monoclinic PuTiO5 in C2/m, no. 12
functional: r²SCAN
electron effective mass along b: 8.6 m₀
me* at 11° from the ab-plane normal: 27 m₀

YCoC2 in Cmcm
functional: r²SCAN
volume-normalized absorption cross section of a small nanosphere in water (400–700 nm): 14 μm²/μm³
volume-normalized absorption cross section of a small nanosphere in water (700–1350 nm): 4.0 μm²/μm³

tetragonal TiPd2Al3 in P4/mmm, no. 123
functional: r²SCAN
Ti-site Vzz: 3.87 ×10²¹ V/m²
(Vxx − Vyy)/Vzz at the Ti site: 0.00
Ti quadrupolar coupling constant CQ (absolute value): 23.1 MHz
position of the highest-frequency peak in the titanium NQR spectrum: 4.95 MHz
Pd-site Vzz: 2.25 ×10²¹ V/m²
(Vxx − Vyy)/Vzz at the Pd site: 0.00

tetragonal SrMg2Sn2O7 in I4/mmm, no. 139
functional: r²SCAN
shear modulus of elasticity: 91.8 GPa
modulus of elasticity in tension: 230 GPa
Poisson's ratio: 0.26
crystal density: 5.58 g/cm³
bulk modulus B: 156 GPa
universal anisotropy index A^U: 0.07

orthorhombic HfPt2Al3 in Pmc21, no. 26
functional: r²SCAN
Bader partial charge averaged over Hf sites: 1.79 e
Bader partial charge averaged over Pt sites: -3.62 e
Bader partial charge averaged over Al sites: 1.82 e

hexagonal Mn3SbO8 in P63mc, no. 186
functional: r2SCAN+U
N(EF): 0.22 per eV per atom

Sc2Ru5AlB2 in P4/mbm
functional: r²SCAN
real part of the dielectric constant at a wavelength of 633 nm: -0.60
optical dielectric constant (imaginary part, 633 nm): 12

orthorhombic AgCoF4 in Cmmm, no. 65
functional: r2SCAN+U
calculated smallest direct gap: 0.81 eV

trigonal Ta3Mn8Zn in P3m1, no. 156
functional: r²SCAN
Bader partial charge averaged over Ta sites: 0.66 e
Bader partial charge averaged over Mn sites: -0.24 e
Bader partial charge averaged over Zn sites: -0.04 e

monoclinic CaCoAs2O7 in P21/c, no. 14
functional: r2SCAN+U
energy above the ground-state hull: 11 meV/atom
crystal density: 4.16 g/cm³

trigonal AgV2AsO8 in P-3m1, no. 164
functional: r²SCAN
E(VB) − E(VB−1): 0.00 eV

cubic V3W in Fm-3m, no. 225
functional: r²SCAN
plasma frequency: 5.24 eV
rms Fermi velocity ⟨v_F²⟩^(1/2): 3.49 ×10⁵ m/s
resistivity–mean free path product (ρλ): 7.08 ×10⁻¹⁶ Ω m²